First-principles data

| compound | case | functional | remark | result |
|---|---|---|---|---|
| Si adatom on the Si-terminated (101) surface of ThSi2-type LaSi2 | as-cleaved surface cell kept, top atoms shifted to the lowest minimum found | RPBE | the same calculation in r2SCAN missed its lab check on pure metals' adatoms; a lower path may exist | diffusion barrier Em along [010] 0.45 eV; sum of formation and migration energies for diffusion along [010], stoichiometric composition at 300 °C 0.63 eV; energy barrier to migration at right angles to [010] 1.05 eV; diffusion activation energy Q = E_f + Em across [010], stoichiometric crystal at 300 °C 1.22 eV; barrier height for diffusion across [010] (lowest metastable state on the path taken as zero) 0.54 eV |
| amorphous In-Ga-Zn oxide (In:Ga:Zn = 3:1:2) | O atom (bonded to 3 In and 1 Ga at 1.98 to 2.17 Å), defect-free, quenched sample 4 | r2SCAN with semicore states | such values missed their lab check; a learned potential made the glass | ¹⁷O QCC (C_Q) 1.89 MHz |